First-principles data

SrLa2S2F4 (space group I4/mmm) | DFT (PBEsol) | formation energy: -3.42 eV per atom